Simulation summary

## zirconium tantalum carbide (ZrTa₂C₃) in P3̄m1, (011̄2)-oriented surface
r2SCAN meta-GGA results
work function Φ: 3.36 eV

## zirconium iron silicide (ZrFe₅Si₃) in P4/mmm, (001)-oriented surface
r2SCAN meta-GGA results
work function Φ: 3.51 eV

## Pt-In-Bi compound Pt₉In₂Bi in P4/mmm, (112)-oriented surface
r2SCAN meta-GGA results
work function Φ: 4.84 eV

## erbium lead hydride (ErPbH) in P6̄m2, (112̄0)-oriented surface
r2SCAN+rVV10 results
work function Φ: 3.34 eV